With r2SCAN+rVV10, we obtain for a loss peak (mostly the O-H stretch of weakly hydrogen-bonded OH bonded to Si; the lower in wavenumber of 2 such) in the infrared difference spectrum (after less before, reacting groups only, field normal to the surface, 20 cm-1 line width) of the step O-H* + Si(nPr)(OMe)3 → O-Si(OMe)3* + C3H8 on (101) surface of α-cristobalite SiO2 with 4.9 Q³ silanols/nm² (in-plane cell area of 1.6 nm²) (remark: not checked against measurements; the product may have lower forms) an infrared (IR) absorption intensity lost per simulation cell, as for one line of the same height of 52 km/mol.